DFT results

Formula  Space group  Case  experiment  Method  Remark  Result
LaRuGe  P2₁/c  -  -  r²SCAN  -  density 7.97 g/cc; decomposition energy ΔEd (compound minus competing phases) 77 meV atom⁻¹; cohesive energy Ec 5.37 eV/atom; Fermi-level density of states 0.36 per eV per atom
Er₂Ru₂Sn  C2/c  -  -  r²SCAN  -  density 10.40 g/cc; decomposition energy ΔEd (compound minus competing phases) 13 meV atom⁻¹; Fermi-level density of states 0.26 per eV per atom
Ba₅Sr₂O₅(O₂)₂  I4/mmm  -  -  HSEsol  -  ε∞ 3.55; frequency of the lowest Γ-point optical mode 37 cm^-1; highest Γ-point phonon frequency including LO–TO splitting 1025 cm^-1
Mg₉Sb₂AsN₃  P3̄m1  -  -  r²SCAN+rVV10  -  compression modulus 90 GPa
Ca₃La₂Te₂O₁₂  P2₁/c  ion: Cu, by: interstitial, directions: 1  -  r²SCAN (on a learned potential's structures, which DFT didn't relax again where its forces were small, with any size correction from that potential's own relaxations)  -  diffusion barrier of interstitial copper along the most favourable path 1.60 eV
Pu2C3-type La₂C₃(211)  -  -  -  PET-MAD, on structures that it relaxed and DFT didn't  on the La side of (211), with the saddle 0.92 eV below the gas  energy barrier for dissociating gaseous N₂ on the surface from a machine learning force field (MLFF), with structures optimised by the same model 0.00 eV
CoNiSb2  P-3m1  -  -  r²SCAN  the magnetic order is undecided  largest atomic magnetic moment 0.49 μ_B; magnetization 0.00 T; Fermi-level spin polarization magnitude 0.00 %; energy by which FM order is favored over the best competing order -3.7 meV per magnetic atom
BaAu₂O₄  Cmmm  -  -  r²SCAN  -  heat of formation -1.13 eV/atom
Cu₂HgGeTe₄  P2₁/m  -  Cu2HgGeTe4 (tetragonal, I-42m): density = 6.743 g/cm³ (calculated from X-ray cell)  r²SCAN+rVV10  -  density 6.75 g/cc; decomposition energy ΔEd (compound minus competing phases) 57 meV atom⁻¹; cohesive energy Ec 2.95 eV/atom; Fermi-level density of states 0.07 per eV per atom
SnMoO2  C2/m  (001) surface  -  RPBE  on the Sn side of (001), nearest to Sn  E_ads(dissociated CO₂, adjacent fragments, RPBE) 1.36 eV
CsSr₂LaRu₄Ir₄Si₄As₄  P4mm  -  -  r²SCAN  -  atomic volume 19.8 Å³/atom
CsWNSe2  Pbcm  -  -  r²SCAN+rVV10  -  magnetic moment 0.00 μ_B/atom